DFT results

When the reaction O-H* + MoCl5 → O-MoCl4* + HCl at a full inhibitor layer of acetic acid (bound by AcOH + OH* → C2H3O2* + H2O; 5.4 per nm²) on amorphous Al2O3 with 7.2 OH per nm² (1.11 nm² cell) is calculated with r2SCAN+rVV10 (remark: a surface atom is drawn up, over an unknown barrier; an unconfirmed saddle; one patch of a glass that a learned potential made; other bonds change too; the reference layer relaxed to a lower form; the slab has a lower form), the Bader net atomic charge of the reacting O at the saddle point is -1.16 e, the Bader net atomic charge of the reacting H at the saddle point is 0.50 e, the Bader net atomic charge of the reacting Mo at the saddle point is 2.20 e and the Bader net atomic charge of the reacting Cl at the saddle point is -0.52 e.
When the gas-phase reaction BiMe2(OMe) → BiMe2 + OMe is calculated with r2SCAN-D4//PBE0-D3(BJ) (remark: not checked against measurements), the DH_298 (bond dissociation enthalpy) is 233.2 kJ mol⁻¹.
When tetragonal (P42/nmc) ZrO2:Sc with Sc at a cation-site fraction of 6.25% and compensating V_O at an O-site fraction of 1.56% (epitaxially strained to the (001) plane of the polar phase at -3% biaxial strain, in its own lowest-energy orientation, single Zr30Sc2O63 SQS) is calculated with LDA (remark: not checked against measurements), the mean optical dielectric constant is 5.55.
We ran TASK on O vacancy with added N near the amorphous SiO2/amorphous InGaZnO4 interface (model 2) (within non-crystalline SiO2, 0.4 Å from interface no. 1) (remark: one site in one model; one charge is only metastable; the same calculation in HSE06 missed its lab check) and found that its ε(+1/0) − E_VBM, a-InGaZnO4 is -0.07 eV.
We ran scalar-relativistic ωB97M-V on an isolated neutral Al–Te atom pair (zero of energy at infinitely separated atoms, lowest electronic state obtained) (remark: not checked against measurements) and found that its interaction energy ΔE_int at 0.5 Å is 1278.4 eV, its interaction energy ΔE_int at 0.6 Å is 755.1 eV, its interaction energy ΔE_int at 0.7 Å is 467.1 eV, its interaction energy ΔE_int at 0.8 Å is 286.4 eV, its interaction energy ΔE_int at 0.9 Å is 178.4 eV and its interaction energy ΔE_int at 1 Å is 114.7 eV.
We ran transition-state theory with Eckart tunneling on PW6B95-D3(BJ)//ωB97X-D3(BJ) on the reaction of IrH(CO)4 with Si2H6 to form Ir(SiH3)(CO)4 and SiH4 in the gas phase (remark: not checked against measurements) and found that its log10(k_∞/cm³ molecule⁻¹ s⁻¹) at 100 °C is -45.3, its log10(k_∞/cm³ molecule⁻¹ s⁻¹) at 200 °C is -38.6, its log10(k_∞/cm³ molecule⁻¹ s⁻¹) at 300 °C is -34.2 and its log10(k_∞/cm³ molecule⁻¹ s⁻¹) at 400 °C is -31.1.
When an O atom (bonded to 2 In and 1 Ga; 3.17 Å from the defect) at an O vacancy holding one H (charge +1; as H on metal; the missing O was bonded to 2 In and 2 Zn; nearest metals In at 1.9 Å, In at 2.4 Å, Zn at 2.8 Å, Zn at 2.8 Å and Zn at 3.0 Å) in InGaZnO4 (amorphous, quench rate = 270 K/ps) is calculated with HSE06 on r2SCAN geometries (remark: such values missed their lab check; a learned potential made the glass), the nuclear quadrupole coupling constant C_Q of ¹⁷O is 6.22 MHz.
When interstitial O at the coincidence interface of B20 CoSi(001) with Ti(0001) (one solute atom per 1.15 nm², matched at 6:15 surface cells, rotated by 0°, Ti strained by 3.4% and -0.5%) is calculated with PBEsol (remark: not checked against measurements; an idealized interface, with no sites tried inside the Ti; the partner has distorted; the interface was relaxed in a higher electronic state), the segregation energy at the most stable site, relative to an interstitial site in bulk CoSi (negative = favourable) is -5.97 eV.